## SrCaS2 in R-3m
SCAN results
effective mass of electrons: 0.42 m_0

## Al2BiGaSb4 in P-4m2, tetragonal
r²SCAN results
remark: doubtful: the gap is so narrow that the bands may be inverted
effective mass of electrons: 0.42 m_0

## CdCsF2I in Pmmm, orthorhombic, (001) biaxial strain, ε = -1%
PBE results
effective mass of electrons: 0.37 m_0

## monoclinic CsHO4S, uniaxial strain ∥ [100]: -2.4%
PBEsol results
effective mass of electrons: 0.49 m_0

## AlB7N8 in Fmm2
GFN1-xTB (tight binding) results
remark: doubtful: it relaxed to a cell whose proportions differ from the given one's by over 8%
effective mass of electrons: 1.27 m_0

## Ge2N4Zr in R3m, rhombohedral, +3% [0001] uniaxial strain, lateral dimensions fixed
PBEsol results
effective mass of electrons: 0.12 m_0

## Al2GaIn3P6 in P3m1, trigonal
PBEsol results
effective mass of electrons: 0.13 m_0

## Ge4SSe7 in C2, monoclinic, +1.5% biaxial strain in (010), no Poisson relaxation
r2SCAN+D3(BJ) results
effective mass of electrons: 0.81 m_0

## HfSiO4 in Cmmm
PBEsol results
effective mass of electrons: 0.52 m_0

## Pb3SnI8 in P3m1
r²SCAN results
effective mass of electrons: 0.41 m_0

## Ga2Al2GeO8 in C2/m, +1% uniaxial strain along [010]
PBEsol results
effective mass of electrons: 0.33 m_0

## HfO6Sr2Ti in Amm2, orthorhombic, (001) biaxial strain, ε = -0.75%
LDA results
effective mass of electrons: 1.79 m_0

## BiClCuSb in R3m, rhombohedral, at a pressure of 1 GPa
SCAN results
remark: doubtful
effective mass of electrons: 0.06 m_0

## AuLaO6Ti2 in P4/mmm, tetragonal
r2SCAN+D3(BJ) results
effective mass of electrons: 0.48 m_0

## GaN3ScY in Imm2, orthorhombic, (001) biaxial strain, ε = +1.5%
PBEsol results
remark: doubtful
effective mass of electrons: 0.35 m_0

## InGa2N3 in I-4m2, +2% uniaxial strain along [001]
PBE results
effective mass of electrons: 0.06 m_0

## H2KNaTe2 in Pm, monoclinic, uniaxial strain ∥ [010]: +3.6%
PBE+D3 results
effective mass of electrons: 0.32 m_0

## AlO6Sc3 in Cm, monoclinic, uniaxial strain ∥ [010]: +1.6%
PBE results
effective mass of electrons: 1.69 m_0

## AgGeLiS3 in P21, monoclinic
PBE results
effective mass of electrons: 0.32 m_0

## AlCu3O6Sc2 in C2/m, monoclinic
mBJ results
remark: doubtful
effective mass of electrons: 1.38 m_0

## AsGa3PSb in Imm2, orthorhombic
PBEsol results
remark: doubtful: the gap is so narrow that the bands may be inverted
effective mass of electrons: 0.03 m_0

## cubic In2O3, (001) biaxial strain, ε = -2%
r²SCAN results
effective mass of electrons: 0.20 m_0
measured: unstrained In2O3 (Ia-3): electron mass 0.3 m_e (density-of-states)

## Sr2HfPbO6 in P4/mmm
PBE results
effective mass of electrons: 0.20 m_0

## AlN2Y in R3m, rhombohedral
MS2 results
effective mass of electrons: 0.24 m_0